Computed values

We ran r2SCAN+rVV10 with HSE06 band edges on Fm-3m Li2Te(110) on F-43m ZnS(110) and found that its hole barrier from Li2Te into ZnS is 0.762 eV and its electron barrier from ZnS into Li2Te is 0.278 eV.